Computed values

PBEsol+DMFT run on Mg₂RuFeO₆ [R3] finished: largest lasting moment of a d shell in the paramagnet = 4.591 μB, largest instantaneous moment of a d shell = 4.633 μB
PBEsol+DMFT run on FePt3 [P4/mmm], W substituting for Fe, 1 in 8 finished: largest lasting moment of a d shell in the paramagnet = 2.968 μB, largest instantaneous moment of a d shell = 3.097 μB
PBEsol+DMFT run on MnFe3 [P4/mmm] finished: largest lasting moment of a d shell in the paramagnet = 1.788 μB, largest instantaneous moment of a d shell = 2.598 μB
PBEsol+DMFT run on CuZnOS [P3m1], (112̄0) surface, 6.6-Å-thick slab finished: largest lasting moment of a d shell in the paramagnet = 0.054 μB, largest instantaneous moment of a d shell = 0.588 μB
PBEsol+DMFT run on VCo3 [Pm-3m] finished: largest lasting moment of a d shell in the paramagnet = 0.212 μB, largest instantaneous moment of a d shell = 1.844 μB, mass enhancement of the quasiparticles = 1.489
PBEsol+DMFT run on Mn2Ag2AlS6 [C2/m], (010) surface, 15.2 Å film finished: largest lasting moment of a d shell in the paramagnet = 3.643 μB, largest instantaneous moment of a d shell = 3.800 μB
PBEsol+DMFT run on La2FeZnC [P4/mmm], Cd substituting for Zn, 1 in 6 finished: largest lasting moment of a d shell in the paramagnet = 0.824 μB, largest instantaneous moment of a d shell = 1.981 μB
PBEsol+DMFT run on Ir₃NiB₃ [R3̄], neutral nickel vacancy, 28-atom simulation cell finished: largest lasting moment of a d shell in the paramagnet = 0.079 μB, largest instantaneous moment of a d shell = 1.052 μB